Formula & Case & Functional & Remark & Isotropic hyperfine coupling constant A$_{iso}$ of the 29Si nucleus with the most spin density, charge state 0 [MHz] \\
\hline
interstitial H near the interface of SiO2 on Si(110) & 3.4 Å into the Si from interface 2, bonded to 2 Si at charge +1, bonded to 1 Si at charge -1 & HSE06 hybrid DFT & one site in one model; this method missed its lab check & -119.9 \\